Computed values

Compound & Space group & Case & Method & Result \\
\hline
intermetallic FeCo$_5$Pd & R3m, no. 160 & (11$\bar{2}$0) slab, thickness t = 5.1 Å & EAM (force field) & surface energy 2.04 J/m² \\
LaRu2Ge2 & I4/mmm & (100) surface, 6.4 Å film & r2SCAN & computed band gap 0.00 eV \\